Calculated properties

[PBEsol] amorphous InGaZnO4 surface model (OH coverage = 6.9 nm⁻²), band of the O-H stretch of weakly hydrogen-bonded OH bonded to two Zn (one mode per cell) at the reacting site after the step O-AlCl2* + H2O → O-AlCl(OH)* + HCl (earlier: AlCl3 monomer binds at O-H and loses Cl as HCl), 1.2 nm² cell (remark: not checked against measurements; one small patch, and a learned potential made the glass; the product may have lower forms; rough, from few k-points): infrared intensity (per cell, summed over both in-plane directions) = 370 km/mol
[PBEsol] α-cristobalite SiO2(101) with 2.4 OSiMe3 and 2.4 OH per nm², band of the rock of CH3 bonded to Si (mixed with the antisymmetric Si-C stretch of CH3 bonded to Si; motion of the slab's own bonds; the 2nd highest in wavenumber of 3 such; 5 modes per cell) at the reacting site after the step O-H* + HfCl4 → O-HfCl3* + HCl, 1.6 nm² cell (remark: not checked against measurements; one of several forms of this termination; the product may have lower forms; less sure, as it couples to atoms that were held; rough, from few k-points): infrared intensity (per cell, summed over both in-plane directions) = 610 km/mol
[rev-vdW-DF2] bare Ru(0001), band of the in-plane vibration of H bonded to three Ru (mixed with the up-and-down vibration of H bonded to three Ru; the highest in wavenumber of 3 such; one mode per cell) at the reacting site after the step SiH2Cl* → SiH2* + Cl* (earlier: SiH2Cl2 dissociates at its bond to Cl), 1.0 nm² cell (remark: not checked against measurements; two H had left the Si atom beforehand, which the equation doesn't show; the product may have lower forms): infrared intensity (per cell, field normal to the surface) = 0.1 km/mol
[r2SCAN+rVV10] 2×1-reconstructed (100) face of silicon with each row consisting of identically oriented OH–Si–Si–H dimers, band of the Si-O stretch of O bonded to Mo and Si (mixed with the Mo-O stretch of O bonded to Mo and Si; one mode per cell) at the reacting site before the step O-H* + O-MoO2Cl* → (O)2MoO2* + HCl (earlier: MoO2Cl2 binds at O-H and loses Cl as HCl), 1.2 nm² cell (remark: not checked against measurements): infrared intensity (per cell, field normal to the surface) = 0.3 km/mol
[rev-vdW-DF2] hydroxylated monoclinic HfO2(-111), with 2.3 terminal OH and 2.3 bridging OH per nm², band of the C-C stretch of CH3 bonded to C (mixed with the rock of CH3 bonded to C; the higher in wavenumber of 2 such; one mode per cell) at the reacting site after the step O-H* + Ru(EtCp)(dmpd) → O-Ru(EtCp)* + Hdmpd (dmpd = 2,4-dimethylpentadienyl), 1.3 nm² cell (remark: not checked against measurements; the product may have lower forms): infrared intensity (per cell, field normal to the surface) = 1.2 km/mol
[PBEsol] hydroxylated α-Al2O3(0001) with a bridging OH density of 15.3 nm⁻², band of the rock of CH3 bonded to Si (4 modes per cell) at the reacting site after the step O-H* + SiMe2(NMe2)2 → O-SiMe2(NMe2)* + HNMe2, 1.4 nm² cell (remark: not checked against measurements; the product may have lower forms; rough, from few k-points): infrared intensity (per cell, summed over both in-plane directions) = 930 km/mol
[rev-vdW-DF2] amorphous Si3N4 with 4.3 NH2 and 4.3 NH per nm², band of the rock of NH2 bonded to Si (the lower in wavenumber of 2 such; one mode per cell) at the reacting site after the step N-H* + Hf(NMe2)4 → N-Hf(NMe2)3* + HNMe2, 1.2 nm² cell (remark: not checked against measurements; one small patch, and a learned potential made the glass; the product may have lower forms): infrared intensity (per cell, field normal to the surface) = 0.0 km/mol